Compound; Symmetry; Method; Result
Pt6CoPdSi8; Pm; PBEsol; "mean distance from Pd to its 10 nearest neighbours 2.649 Å; mean distance from Co to its 10 nearest neighbours 2.555 Å"
Na₄PdAu₃Pb₄; C222; PBEsol; mean distance from Pd to its 10 nearest neighbours 2.939 Å